TaNbVSi₆ (space group P2, monoclinic) | DFT (r2SCAN) | density of states within about 0.2 eV of the Fermi level: 0.392 states/eV per atom